First-principles data

Crystal & Space group & Case & Theory & Result \\
\hline
Ge2COS & Cc & -1.5% biaxial strain in the (001) plane & DFT (PBE) & longest distance from C to its first shell of neighbours 1.893 Å; strain normal to the (001) plane 0.265 % \\
CaCH$_{2}$O$_{3}$Cl & C2/m & (001) in-plane biaxial strain of +2% & r2SCAN meta-GGA & longest distance from C to its first shell of neighbours 1.263 Å; strain normal to the (001) plane -1.379 % \\
Si$_{2}$CGe & Pmn2$_{1}$ & (001) in-plane biaxial strain of +1.5% & DFT (PBEsol) & longest distance from C to its first shell of neighbours 1.996 Å; strain normal to the (001) plane -0.552 % \\
Ti5C2N3 & C2/m & +1.5% biaxial strain in the (001) plane & r2SCAN meta-GGA & longest distance from C to its first shell of neighbours 2.166 Å; strain normal to the (001) plane -0.702 % \\
PbSi4CGe4 & Imm2 & +1% biaxial strain in the (001) plane & r2SCAN meta-GGA & longest distance from C to its first shell of neighbours 2.091 Å; strain normal to the (001) plane -0.881 % \\
Ti$_{8}$CN$_{3}$ & P2/m & uniaxial [010] strain of +3% & r2SCAN meta-GGA & longest distance from C to its first shell of neighbours 2.124 Å; mean transverse strain -0.620 % \\
Nb5V2C3N4 & Imm2 & -1.2% biaxial strain in the (001) plane & DFT (PBEsol) & longest distance from C to its first shell of neighbours 2.192 Å; strain normal to the (001) plane 1.088 % \\
SiC$_{3}$ & Pmm2 & - & PBE+D3(BJ) & longest distance from C to its first shell of neighbours 1.684 Å \\